First-principles data

## S substituting for Ni at the Σ5 (210)[001] symmetric tilt grain boundary in CsCl-type NiAl, 1.36 solute atoms per nm²
RPBE results
remark: not checked against measurements
segregation energy at the most favourable site relative to the corresponding bulk NiAl site, negative if bound: -1.23 eV